DFT results

formula	case	functional	remark	result
bare monoclinic HfO2(-111)	F atom (bonded to Hf of the surface; F-surface Hf 1.96 Å) of reacted NF3 (split into NO (with O from the slab, with no bond to the surface) and 3 × F (on Hf)), coverage 0.76 per nm²	PBEsol ΔSCF on r²SCAN+rVV10 geometries	its lab check passed, but had no case like this; other products may be lower	fluorine 1s ionisation energy referred to the adsorbate-free surface's vacuum level after calibration against a single measured line 689.25 eV
amorphous SiO2 surface carrying 4.1 × 10¹⁴ OH/cm²	band of the bend of CH bonded to two C and Hf (mixed with the C-C stretch of CH bonded to two C and Hf; the 2nd highest in wavenumber of 5 such; 2 modes per cell) at the reacting site before the step O-H* + O-Hf(C5H5)(NMe2)2* → (O)2Hf(C5H5)(NMe2)* + HNMe2 (earlier: HfCp(NMe2)3 binds at O-H and loses NMe2 as HNMe2), cell covering 1.5 square nanometres	rev-vdW-DF2	such values missed their lab check in r2SCAN+rVV10; one small patch, and a learned potential made the glass	mean harmonic wavenumber weighted by IR intensity 1055 cm-1
gas-phase reaction Hf(OtBu)4 + HF → HfF(OtBu)3 + tBuOH	-	transition-state theory on ωB97M-V//PBE0-D3(BJ)	not checked against measurements; the saddle lies below the separated products; the reactants first form a complex; the barrier from the reactants' complex may be much higher	log10(k′/s⁻¹), with k′ the pseudo-first-order rate constant at 100 Pa co-reactant and 200 °C 5.9; log10(k′/s⁻¹), with k′ the pseudo-first-order rate constant at 100 Pa co-reactant and 300 °C 5.0; log10(k′/s⁻¹), with k′ the pseudo-first-order rate constant at 100 Pa co-reactant and 400 °C 4.4
clean (100) surface of TiN	C atom (bonded to 3 H and C) of intact adsorbed MeCHO, coverage = 0.86/nm2	PBEsol ΔSCF on r²SCAN+rVV10 geometries	its lab check passed, but had no case like this; the hole is probably overscreened in this small cell	E_B(C 1s) (E_F = 0, calibrated to one experimental line) 284.88 eV
amorphous Ga-Zn oxide (Ga:Zn = 1:1)	O atom (bonded to 2 Ga and 1 Zn; 3.08 Å from the defect) at an O vacancy (charge 0; the missing O was bonded to 2 Ga and 2 Zn; nearest metals Zn at 1.7 Å, Ga at 1.8 Å, Ga at 1.8 Å, Zn at 2.6 Å and Zn at 3.1 Å)	LAK on r²SCAN geometries	such values missed their lab check; a learned potential made the glass	¹⁷O C_Q 4.50 MHz
the gas-phase reaction HfBr4 → HfBr3 + Br	-	CCSD(T)//PBE0-D3(BJ)	not checked against measurements	bond dissociation enthalpy at 298 K 436.4 kJ/mol
a-InGaZnO (In:Ga:Zn = 2:1:1)	O atom (bonded to 4 In; 3.29 Å from the defect) at an O vacancy holding one H (charge -1; as H on metal; the missing O was bonded to 3 In and 1 Ga; nearest metals In at 1.8 Å, In at 2.4 Å, Ga at 2.6 Å, In at 3.5 Å and In at 3.6 Å)	r2SCAN	not checked against measurements; a learned potential made the glass; it may ionize in a larger cell; metals trap two of the electrons, and in HSE06 such forms are almost never as stable as charge +1; includes a lasting rearrangement of the glass; without the cell's charged background, about 0.2 eV higher per unit of positive charge; with the core hole its sign may differ	O 1s BE shift (initial state only) vs. mean O BE of the defect-free film -0.23 eV; initial-state O 1s core-level shift (CLS) from the same atom's binding energy in the pristine structure -0.21 eV
Ge(100)-(2×1) passivated with one Cl per dimer atom (two per dimer)	etch step (*Ge)2GeCl2 → the surface without it + GeCl2(g) (GeCl2 leaving; once the site has reacted with 1 HCl), simulation cell with a 1.28 nm² cross-section parallel to the surface	rev-vdW-DF2//r²SCAN+rVV10	r2SCAN+rVV10 missed its lab check on desorption; includes the strain of a crowded layer	energy of reaction with the products at infinite separation 1.06 eV; desorption energy of the product molecule 0.62 eV
a-InGaZnO (In:Ga:Zn = 2:1:3)	In atom (neighbours O at 2.04, 2.06, 2.07 and 2.08 Å; nearest metal In at 3.31 Å; 2.78 Å from the defect) at an O vacancy (charge +1; the missing O was bonded to 2 In, 1 Ga and 1 Zn; nearest metals In at 1.9 Å, Zn at 2.2 Å, Ga at 2.3 Å, In at 2.8 Å and Zn at 3.7 Å)	HSE06 on r²SCAN geometries	a learned potential made the glass; this form is never the stable one in HSE06	spin-up minus spin-down s-electron count in the atomic PAW sphere 0.003 electrons; n_p↑ − n_p↓ within the atomic PAW sphere 0.000 electrons; local d spin magnetization in the PAW sphere 0.002 electrons
a-Si3N4 with 4.3 NH2/nm² and 4.3 NH/nm²	trimethylaluminium adsorbed, A = 1.16 nm², P = 10 Pa	transition-state theory on HSE06-D3(BJ)//r²SCAN+rVV10	not checked against measurements; one patch of a glass that a learned potential made; the slab has a lower form	log10 of the fractional coverage of physisorbed or chemisorbed intact molecules in equilibrium with the gas at 250 °C, not counting reactions 0.0
clean Cu(111) single-crystal surface	ordered monolayer of the thiol C10H5F17S (R-SH → RS* + ½ H2, R = 1H,1H,2H,2H-perfluorodecyl)	r²SCAN+rVV10 on rev-vdW-DF2 geometries	this kind of calculation missed its lab check; without the metal adatoms that real thiolates bind	energetically most favorable coverage on a per-molecule basis (out of 2.6, 3.04 and 3.64) 3.04 molecules/nm²
formation of [Zn(CN)(H2O)5]⁺ from [Zn(H2O)6]²⁺ and CN⁻ with release of H2O in aqueous solution	ligand, in any protonation state: cyanide	r²SCAN-D4/SMD//B3LYP-D4 with 12 explicit outer waters	the same calculation in ωB97M-V/SMD missed its lab check; the method's mean absolute error on like measurements is 1.9 log units	log K for binding at 25 °C 7.4